transition-state theory on ωB97M-V//r²SCAN+rVV10 predicts that the reaction O-H* + Ru(EtCp)(dmpd) → O-Ru(EtCp)* + Hdmpd (Ru(EtCp)(dmpd) = (2,4-dimethylpentadienyl)(ethylcyclopentadienyl)ruthenium) at a full inhibitor layer of (dimethylamino)trimethylsilane (bound by SiMe3(NMe2) + H* → SiC3H9* + C2H7N; 2.8 per nm²), less one molecule per cell, on OH-terminated amorphous SiO₂ (4.1 OH nm⁻²) (cell footprint 1.45 nm², gas pressure set to 10 Pa) (remark: not checked against measurements; from a constrained structure, not a true saddle; one patch of a glass that a learned potential made; the slab has a lower form; the top may be a constrained point on the way into the layer; with estimated vibrations) has a log10 of the net turnover frequency in s⁻¹ at 150 °C, neglecting competing reactions of -12.5, a log10 of the net turnover frequency in s⁻¹ at 250 °C, neglecting competing reactions of -10.4 and a log10 of the net turnover frequency in s⁻¹ at 350 °C, neglecting competing reactions of -9.0.